DFT results

ωB97M-V//ωB97X-D3(BJ) run on gaseous Co(Me-amd)(CH3), Me-amd: N,N'-dimethylacetamidinate finished: ground-state spin degeneracy 2S+1 = 4